When the gas-phase reaction Al(iPr-amd)Cl2 → AlHCl2 + CH3CH(CH3)NC(CH3)NC(CH3)CH3 (iPr-amd: N,N'-diisopropylacetamidinate) is calculated with r²SCAN+rVV10//PBE0-D3(BJ) (remark: the same calculation in ωB97M-V missed its lab check on main-group barriers; the saddle lies below the separated products; a bond opens before this saddle, over an unknown barrier), the activation enthalpy at 298 K (one step) is 170.6 kJ/mol.
When CH₂NH₂(a) → CH₂NH(a) + H(a) on the Si-terminated (101̄2) face of NbSi₂ is calculated with r²SCAN+rVV10//rev-vdW-DF2 (remark: the same calculation in rev-vdW-DF2 missed its lab check), the activation barrier from the adsorbed reactant is 1.35 eV.